DFT results

Task: estimate the SevenNet-0 (machine-learned potential) result for LiBiTe2 in R-3m.
Answer: V/N 29.8 Å³/atom